DFT results

## Pb₂Te₃ (space group #166)
DFT (LDA) results
near-Fermi-level density of states (DOS, window half-width ≈ 0.2 eV): 0.774 states/eV per atom